Simulation summary

trigonal Ba2Sr4Al3Sb3O18 (space group P-3m1) | DFT-r2SCAN | ρ: 6.02 g/cc | energy relative to competing phases: 41 meV per atom | crystal binding energy relative to isolated atoms: 5.42 eV/atom
tetragonal ordered Cd1.5Zn0.5BeS3 (space group I-42d), (107) face | r²SCAN+rVV10 (remark: may be polar) | surface energy γ: 0.82 J m-2
V2TeO7 (space group P212121) | DFT-r2SCAN | bulk modulus B0: 14 GPa
ZrNbGa4 (space group Cmcm) | DFT-r2SCAN | magnetization M: 0.00 μB/atom
trigonal Ba4Ir2O9 (space group P-3m1) | DFT-r2SCAN (remark: the magnetic order is undecided) | magnetization M: 0.27 μB/atom
cubic NiCu3Al4 (space group Im-3m) | DFT-r2SCAN | rigidity modulus: 59 GPa | elastic modulus (E): 157 GPa
hexagonal baria (space group P-6m2) | r²SCAN+rVV10 | rigidity modulus: 23 GPa | elastic modulus (E): 62 GPa [experiment: BaO (Fm-3m): shear modulus 36.7 GPa]
monoclinic Hf2Ti4AuC4Cl3 (space group C2/m) | DFT-PBEsol | E_form: -1.14 eV/atom
Ba3LaAl8 (space group Pmma) | DFT-r2SCAN | E_form: -0.32 eV/atom
monoclinic PbCdBr4 (space group P2/c) | r²SCAN+rVV10 | volume per atom: 30.7 Å³/atom
trigonal BiCoTeO6 (space group P-31c), (0001) face, non-spin-polarized | DFT-r2SCAN (remark: may be polar) | surface energy γ: 1.95 J m-2
rhombohedral Ho2ScNi2 (space group R-3), (11-20) face, non-spin-polarized | DFT-r2SCAN | surface energy γ: 1.24 J m-2